Simulation summary

intermetallic La2Co17 (R-3m) was studied in DFT-PBEsol, where its polycrystalline transverse sound velocity equals 2.861 km s⁻¹ and its Debye temperature from elastic constants equals 409.9 K.

Within PET-OMat-S (machine-learned potential), Mn3Co4Al (Cmmm) (Cmmm order with 42% unlike pairs) is found to have a polycrystalline transverse sound velocity of 3.501 km s⁻¹ and a Debye temperature from elastic constants of 515.4 K.